First-principles data

Calculations on Cd2InPN4 in Pmn21 with PBEsol yield a bulk modulus K of 152 GPa. Calculations on Sn3TeSe5 in R3, no. 146 with r2SCAN+rVV10 (remark: doubtful: it relaxed to a cell whose proportions differ from the given one's by over 8%) yield a bulk modulus K of 31 GPa. With MACE-MPA-0+D3(BJ) (machine-learned potential), we obtain for NaLa2TaS3O3 in Pc, no. 7 a bulk modulus K of 67 GPa. With PBEsol, we obtain for ZrTaIr6 in P4/mmm, no. 123 a bulk modulus K of 325 GPa. Calculations on ordered In0.4Ga0.6Sb in I-4m2, no. 119 with PBEsol yield a bulk modulus K of 47 GPa. Calculations on NbVN in P31m, no. 157 with PBEsol yield a bulk modulus K of 277 GPa. With Stillinger-Weber (force field), we obtain for Zn3Cd2S2Te3 in Cm a bulk modulus K of 64 GPa. Calculations on Sn2GeSiO8 in Cmm2, no. 35 with PBEsol yield a bulk modulus K of 217 GPa. With r²SCAN, we obtain for HfZr2GeO8 in C2/m, no. 12 a bulk modulus K of 223 GPa. With PBEsol, we obtain for Ti4Mo3Cu in Pmmm, no. 47 a bulk modulus K of 173 GPa. With r²SCAN, we obtain for Cu2Si in Immm, no. 71 a bulk modulus K of 148 GPa. Calculations on In3AlN3Sb in Cm, no. 8 with PBEsol yield a bulk modulus K of 103 GPa.